Calculated properties

Calculations on chromium dioxide (CrO2) (space group Pbca, #61) with DFT-r2SCAN yield a net magnetic moment of 0.67 μB/atom. Experimentally, CrO2 (P42/mnm) has a saturation moment per atom of 0.677 μB. With DFT-r2SCAN, we obtain for MnP-type cobalt arsenide a net magnetic moment of 0.17 μB/atom. Calculations on MgCs2GeTe2Se2 (space group P-42_1m, #113) with HSE06+D3 yield a net magnetic moment of 0.00 μB/atom. With DFT-r2SCAN, we obtain for MgLiB13C (space group Ima2, #46) a net magnetic moment of 0.00 μB/atom. Calculations on La2Ca3Si4B4O20 (space group P-1, #2) with DFT-HSE06 yield a net magnetic moment of 0.00 μB/atom. With DFT-r2SCAN, we obtain for Zr2IrPd2Cd2 (space group I4/mmm) a net magnetic moment of 0.00 μB/atom. With DFT-r2SCAN, we obtain for ordered Hg0.25Zn0.75Te (space group P-43m, #215) a net magnetic moment of 0.00 μB/atom. With DFT-HSE06, we obtain for Al2ZnMgGeTe3 (space group Pmm2, #25) a net magnetic moment of 0.00 μB/atom. With r²SCAN+rVV10, we obtain for Bi10YPbOSe8 (space group Cm, #8) a net magnetic moment of 0.00 μB/atom. Calculations on V7FeAg7SrF48 (space group C2/m, #12) with DFT-r2SCAN (remark: the magnetic order is undecided) yield a net magnetic moment of 0.06 μB/atom. Calculations on Ni3Ca2 (space group P-3m1, #164) with r²SCAN+rVV10 (remark: the magnetic order is undecided) yield a net magnetic moment of 0.11 μB/atom. With DFT-r2SCAN, we obtain for KGeTaO5 (space group Pnna, #52) a net magnetic moment of 0.00 μB/atom. Calculations on Tc2Ti (space group Cmmm, #65) with DFT-r2SCAN yield a net magnetic moment of 0.00 μB/atom. Calculations on Pb2TlCl5 (space group P2_1/c, #14) with r²SCAN+rVV10 yield a net magnetic moment of 0.00 μB/atom. Calculations on Ce2Ni4Al3 (space group Cmce) with DFT-r2SCAN yield a net magnetic moment of 0.00 μB/atom. With optB86b-vdW, we obtain for BiAg (space group Pmma, #51) a net magnetic moment of 0.00 μB/atom.